First-principles data

compound, space group, functional, result
Ca3SnH2, Cmcm, r2SCAN with spin–orbit coupling, valence spin splitting 0.00 meV; valence spin splitting coefficient α 0.00 eV Å; conduction spin splitting 0.00 meV; conduction spin splitting coefficient α 0.00 eV Å
MgTa2N4, Cmcm, r²SCAN, elastic constant (C11) 595 GPa; elastic constant (C12) 77.4 GPa; elastic constant (C13) 85.9 GPa; elastic constant (C22) 415 GPa; elastic constant (C23) 148 GPa; elastic constant (C33) 350 GPa
AgAu7Al2, I4/mmm, r²SCAN, interband ε2 (0.5 eV) 95; interband ε2 (0.75 eV) 74; interband ε2 (1 eV) 50; interband ε2 (1.25 eV) 30; interband ε2 (1.5 eV) 16; interband ε2 (2 eV) 6.4
Cu2GeTe4, I-42m, r2SCAN+rVV10, volume 27.3 Å³/atom
WC-type tantalum mononitride, -, r²SCAN, absorption of a small sphere in water (400 to 700 nm) 5.5 μm²/μm³; absorption of a small sphere in water (700 to 1350 nm) 1.8 μm²/μm³
Cr3TeI6Cl, P3m1, HSE, theoretical least direct gap 1.83 eV; theoretical band gap with spin-orbit coupling 1.34 eV
BiCu3Se4, I-42m, r²SCAN, elastic constant (C11) 80.5 GPa; elastic constant (C12) 56.2 GPa; elastic constant (C13) 55.7 GPa; elastic constant (C33) 78.2 GPa; elastic constant (C44) 22.1 GPa; elastic constant (C66) 19.9 GPa
CrNiPt6, P4/mmm, r²SCAN, "electrons per atom (filled shells, Cr 3d) 4.9; band centre from the Fermi level (filled shells, Cr 3d) -2.24 eV; electrons per atom (filled shells, Ni 3d) 8.7; band centre from the Fermi level (filled shells, Ni 3d) -1.99 eV; electrons per atom (filled shells, Pt 5d) 8.9; band centre from the Fermi level (filled shells, Pt 5d) -3.68 eV"
KNiInCl6, P312, r2SCAN+U+rVV10, site moments (Ni) 1.69 μB; site moments (Cl) 0.04 μB
Sr2AuAl, P21/m, r²SCAN, colour CIELAB (L*) 78; colour CIELAB (a*) 2; colour CIELAB (b*) 3; colour CIELAB (C*) 4
PrNdO2Cl2, P4mm, r²SCAN, mean Bader basin volume (Pr) 17.7 Å³; mean Bader basin volume (Nd) 17.2 Å³; mean Bader basin volume (O) 12.9 Å³; mean Bader basin volume (Cl) 26.2 Å³
CsTlTiTe3, C2/c, r2SCAN+rVV10, field gradient Vzz (Ti) -2.15 ×10²¹ V/m²; field gradient's asymmetry (Ti) 0.63; quadrupole coupling size (Ti) 12.8 MHz; highest NQR line (Ti) 2.64 MHz